Calculated properties

Formula & Symmetry & Functional & Remark & Photon energy at which the direct absorption coefficient reaches 1 μm⁻¹ [eV] & Computed E_onset − Eg [eV] & Photon energy at which the direct absorption coefficient reaches 10 μm⁻¹ [eV] & Direct absorption coefficient at 589 nm [per μm] & Limiting efficiency of a 0.5-micrometre-thick solar cell based on the direct absorption spectrum [%] \\
\hline
AgScF₄ & P2₁/c & r2SCAN shifted to the HSE06 gap & - & 5.22 & 0.97 & 5.94 & 0.00 & 0.0 \\
C₁₈H₁₄Cl₂CoN₂ & P2/c & r2SCAN+rVV10 shifted to the HSE06 gap & - & 3.61 & 0.03 & 3.63 & 0.00 & 0.5 \\
AgTaO3 & R3c & r2SCAN shifted to the HSE06 gap & - & 3.55 & 0.11 & 4.03 & 0.00 & 1.0 \\
Na₃Co(NO₂)₆ & R3̄ & r2SCAN+U shifted to the HSE06 gap & - & 4.23 & 0.02 & 4.25 & 0.00 & 0.0 \\
C12H11NO3 & Pc & r2SCAN+rVV10 shifted to the HSE06 gap & - & 4.44 & 0.30 & 4.53 & 0.00 & 0.0 \\
La₂Mo₃O₁₂ & P4̄2₁m & r2SCAN shifted to the HSE06 gap & - & 5.41 & 0.19 & 5.69 & 0.00 & 0.0 \\
BeBrCl & Ima2 & r2SCAN+rVV10 shifted to the HSE06 gap & - & 7.24 & 0.20 & 7.73 & 0.00 & 0.0 \\
TmMoO₄F & P2₁/c & r2SCAN shifted to the HSE06 gap & 4f levels left out & 5.36 & 0.13 & 5.42 & 0.00 & 0.0 \\
Sr₂Cr(CO₃)F₅ & P2₁/c & r2SCAN+U shifted to the HSE06 gap & - & 5.91 & 0.08 & 6.48 & 0.00 & 0.0 \\
Rb4PdP2S8 & P-1 & r2SCAN+rVV10 shifted to the HSE06 gap & - & 3.00 & 0.15 & 3.97 & 0.00 & 3.9 \\
BaSrTcO₄ & I4mm & r2SCAN shifted to the HSE06 gap & - & 3.33 & 0.48 & 3.41 & 0.00 & 1.8 \\
Ge₂ClF₄ & P1 & r2SCAN shifted to the HSE06 gap & - & 5.16 & 0.11 & 5.50 & 0.00 & 0.0 \\
Sr₂Ni(SeO₃)₃ & P1̄ & r2SCAN+U shifted to the HSE06 gap & - & 4.99 & 0.33 & 5.79 & 0.00 & 0.0 \\
CeHBr₂ & R3m & r2SCAN+rVV10 shifted to the HSE06 gap & - & 4.25 & 0.08 & 6.85 & 0.00 & 0.0 \\
BaMnGe₂Cl₈ & P1̄ & r2SCAN+U+rVV10 shifted to the HSE06 gap & - & 4.10 & 0.26 & 4.43 & 0.00 & 0.0 \\
LiBa₃TaO₆ & R3̄c & r2SCAN shifted to the HSE06 gap & - & 5.03 & 0.17 & 5.57 & 0.00 & 0.0 \\